## pristine Cu(100), surface Cu atom (bonded to H and 8 Cu; level with the adsorbate-free surface's top heavy atom; one of 4 alike) beside the adsorbed product of the step H2O → OH* + H* (H2O dissociates at a bond to H), areal coverage of 0.99 per square nanometer
r2SCAN+rVV10 results
remark: the product may have lower forms
copper–hydrogen bond length: 1.87 Å
smallest bonded Cu–Cu distance: 2.46 Å
length of the longest copper–copper bond: 2.53 Å